Calculations on the point defect Mg_{In} in orthorhombic LiInSe₂ [Pna2₁, No. 33] with hybrid DFT (HSE06) yield a transition level above valence band (+1/-1) of 0.60 eV and a transition level below conduction band (+1/-1) of 2.05 eV.